| Compound | Symmetry | System | Functional | Remark | Result |
|---|---|---|---|---|---|
| amorphous HfO2 with 6.7 OH per nm² | - | reaction O-H* + HfCl4 → O-HfCl3* + HCl at a full inhibitor layer of CF3COOH (bound by CF3COOH + OH* → C2O2F3* + H2O; 4.2 per nm²), less one molecule per cell,, 1.19 nm² cell | rev-vdW-DF2//r2SCAN+rVV10 | not checked against measurements; one patch of a glass that a learned potential made | reaction energy from the separated reactants to the separated products 0.61 eV |
| Mo<sub>3</sub>Al<sub>8</sub> | C2/m | - | r2SCAN + spin-orbit coupling | not checked against measurements; it has a gap in HSE06, so may be no metal | ballistic conductance per unit area across the (001) plane 0.0175 ×10¹⁵ S/m²; ballistic conductance per unit area across the (100) plane 0.0191 ×10¹⁵ S/m²; ballistic conductance per unit area across the (010) plane 0.0131 ×10¹⁵ S/m²; ballistic conductance per unit area across the (110) plane 0.0139 ×10¹⁵ S/m²; ballistic conductance per unit area across the (101) plane 0.0189 ×10¹⁵ S/m²; ballistic conductance per unit area across the (011) plane 0.0138 ×10¹⁵ S/m² |
| gaseous BCl2(NH3)⁺ | - | singlet, cation of: amminedichloroboron | ωB97X-D3(BJ) | - | ZPVE 1.285 eV; lowest vibrational frequency in the harmonic approximation 9 cm^-1; maximum harmonic vibrational wavenumber 3507 cm^-1 |
| gas-phase dissociative ionization e⁻ + Ga(OEt)2 → Ga(OEt) + OEt⁺ (rearranged) + 2 e⁻ | - | - | B2GP-PLYP-D3(BJ)//ωB97X-D3(BJ) | not checked against measurements | thermodynamic energy threshold E<sub>thr</sub> at 0 K 7.86 eV |
| amorphous InGaZnO<sub>4</sub> (quenching rate = 3 K/ps) containing one interstitial O<sub>2</sub> molecule | - | charge -2, as a peroxide ion, with O bonded to Ga at 1.98 Å, Zn at 2.28 Å, and O bonded to Ga at 1.92 Å, In at 2.24 Å | r2SCAN | a learned potential made the glass | O–O bond length 1.481 Å; harmonic wavenumber of the highest localised defect vibration (host immobilised) 888 cm^-1; mean Bader charge on those oxygen atoms -0.71 e |
| V_O in amorphous Ga-Zn-O (Ga:Zn = 5:1 at. ratio) | - | sample #8, 174 atoms | r2SCAN + transition-state theory | a learned potential made the glass; not checked against measurements | log D (base 10, D in cm²/s) at 100 °C with E<sub>F</sub> pinned at the CBM and trapping in the 0 charge state -26.7; log D (base 10, D in cm²/s) at 200 °C with E<sub>F</sub> pinned at the CBM and trapping in the 0 charge state -21.4; log D (base 10, D in cm²/s) at 300 °C with E<sub>F</sub> pinned at the CBM and trapping in the 0 charge state -17.9; log D (base 10, D in cm²/s) at 400 °C with E<sub>F</sub> pinned at the CBM and trapping in the 0 charge state -15.4 |
| a-Hf<sub>0.5</sub>Zr<sub>0.5</sub>O<sub>2</sub> on a-SiO<sub>2</sub> | - | mean line of the regular Zr atoms inside the amorphous Hf0.5Zr0.5O2 in a stack | r2SCAN ΔSCF on HSE06 geometries | one small model of the interface | Zr 3d binding energy measured from the amorphous Hf<sub>0.5</sub>Zr<sub>0.5</sub>O<sub>2</sub> valence-band maximum minus that of gaseous ZrF<sub>4</sub> measured from the vacuum level -11.13 eV |
| gaseous BrF3⁻ | - | doublet, anion of: bromine trifluoride | ωB97X-D3(BJ) | - | harm. freq. (mode 1/6, ascending) 108 cm^-1; harm. freq. (mode 2/6, ascending) 199 cm^-1; harm. freq. (mode 3/6, ascending) 246 cm^-1; harm. freq. (mode 4/6, ascending) 323 cm^-1; harm. freq. (mode 5/6, ascending) 476 cm^-1; harm. freq. (mode 6/6, ascending) 491 cm^-1 |
| ordered Ga<sub>0.125</sub>Al<sub>0.875</sub>N | Cm | Mo<sub>Ga</sub>, alloy with an ordered atomic arrangement | r2SCAN | - | minimum Mo–N interatomic distance in charge state +3 1.88 Å; off-center displacement of Mo (charge state +3) 0.04 Å; minimum Mo–N interatomic distance in charge state +2 1.91 Å; off-center displacement of Mo (charge state +2) 0.09 Å; minimum Mo–N interatomic distance in charge state +1 1.99 Å; off-center displacement of Mo (charge state +1) 0.15 Å |
| a-Al<sub>2</sub>O<sub>3</sub> slab with 7.2 surface OH per nm² | - | reaction O-[C10H23Si]* + MoCl5 → O-MoCl4* + [C10H23Si]Cl at a full inhibitor layer of (dimethylamino)dimethyl(octyl)silane (bound by SiMe2(nOct)(NMe2) + H* → SiC10H23* + C2H7N; 2.7 per nm²), less one molecule per cell,, 1.11 nm² surface unit cell | r2SCAN+rVV10 | an unconfirmed saddle; energies may be too low, as the slab itself rearranged; one patch of a glass that a learned potential made; the slab has a lower form | net Bader charge of the reacting O atom at the TS -1.37 e; net Bader charge of the reacting Si atom at the TS 2.87 e; net Bader charge of the reacting Mo atom at the TS 2.21 e; net Bader charge of the reacting Cl atom at the TS -0.59 e |
| diamond cubic silicon | Fd-3m | Sn<sub>Si</sub>-C<sub>Si</sub> complex, charge 0, C3v symmetry, local vibrational mode: the 2nd highest of 2 | RPBE at r2SCAN's lattice | - | harmonic frequency calculated in the 64-atom host supercell with one k-point 550 cm^-1 |
| a-SiO<sub>2</sub> (1 OH per 6 Si, Si<sub>36</sub>O<sub>75</sub>H<sub>6</sub> supercell) | - | reaction Si-O + HCl → Si-Cl + H-O of one molecule with one Si-O bond, scission of a representative 1.6 Å bond, with 4 O around the attacked silicon and 2 Si subtending 150° at the leaving oxygen | PBE0-D3(BJ) on r2SCAN+rVV10 geometries | not checked against measurements; the glass is a bond-switching model | ΔE(free molecule + empty glass → pre-reaction complex) -0.43 eV |